{"formula": "Ti6CuGa", "sg": "I4/mmm", "xc": "DFT (r2SCAN)", "largest site-resolved magnetic moment [Bohr magnetons]": 0.84, "spontaneous magnetization [T]": 0.00, "magnitude of the spin polarization at the Fermi level [%]": 0.00, "E(lowest non-FM order) − E(FM) [meV per magnetic atom]": -28}
{"formula": "CoSnF7", "sg": "P-1", "xc": "r²SCAN+U+rVV10", "largest site-resolved magnetic moment [Bohr magnetons]": 3.10, "spontaneous magnetization [T]": 0.00, "E(lowest non-FM order) − E(FM) [meV per magnetic atom]": -10}
{"formula": "orthorhombic Li5Mn7O16", "sg": "Pnnm", "xc": "r²SCAN+U", "largest site-resolved magnetic moment [Bohr magnetons]": 3.36, "spontaneous magnetization [T]": 0.94, "E(lowest non-FM order) − E(FM) [meV per magnetic atom]": 1}
{"formula": "tetragonal Ti4MnC5", "sg": "I4/m", "xc": "DFT (r2SCAN)", "largest site-resolved magnetic moment [Bohr magnetons]": 2.54, "spontaneous magnetization [T]": 0.00, "magnitude of the spin polarization at the Fermi level [%]": 0.00, "E(lowest non-FM order) − E(FM) [meV per magnetic atom]": -26}
{"formula": "monoclinic CrSi2O5", "sg": "C2/m", "xc": "r²SCAN+U", "largest site-resolved magnetic moment [Bohr magnetons]": 2.90, "spontaneous magnetization [T]": 0.00, "E(lowest non-FM order) − E(FM) [meV per magnetic atom]": -311}
{"formula": "BaNi3Se4", "sg": "P21/c", "xc": "DFT (r2SCAN)", "largest site-resolved magnetic moment [Bohr magnetons]": 0.94, "spontaneous magnetization [T]": 0.00, "magnitude of the spin polarization at the Fermi level [%]": 0.00}
{"formula": "orthorhombic Zr2GeO2", "sg": "Amm2", "xc": "DFT (r2SCAN)", "remark": "the magnetic order is undecided", "largest site-resolved magnetic moment [Bohr magnetons]": 0.20, "spontaneous magnetization [T]": 0.04, "magnitude of the spin polarization at the Fermi level [%]": 3, "E(lowest non-FM order) − E(FM) [meV per magnetic atom]": -1}
{"formula": "monoclinic SnMo3SiN5", "sg": "P2/m", "xc": "r²SCAN+rVV10", "largest site-resolved magnetic moment [Bohr magnetons]": 0.86, "spontaneous magnetization [T]": 0.00, "magnitude of the spin polarization at the Fermi level [%]": 0.00, "E(lowest non-FM order) − E(FM) [meV per magnetic atom]": -70}